NbV3O8 (space group Cmmm), +6.75% shear strain between [001] and [100]; DFT-LDA; net spin moment: 0.33 μB per atom
monoclinic Cu2InAlO4 (space group C2/m), +1.6% strain along the [010] axis, no transverse cell relaxation; DFT-LDA; strain-induced change in total energy: 1.748 meV atom⁻¹; longitudinal stress in uniaxial tension (+) or compression (−): 3.411 GPa
orthorhombic Ta2NbAl9 (space group Fmmm), +0.8% [001] uniaxial strain; GGA-PBE; d_max from Ta to its first coordination shell: 2.891 angstrom; average transverse strain: -0.107 %
rhombohedral Mo2As2O (space group R-3m), +1.5% [0001] uniaxial strain; LAK; calculated VBM–CBM gap: 0.00 eV